- DyPtP (P-6m2), (10-11) surface, ending in Pt over Dy and, on the other side, ending in P over Dy: DFT (r2SCAN) average surface formation energy 1.24 J/m2, mean tensile surface stress averaged over in-plane directions 0.5 N/m
- Ir3B2 (Imma), (013) surface, a half layer of Ir termination above B: DFT (r2SCAN) specific surface energy 2.38 J/m2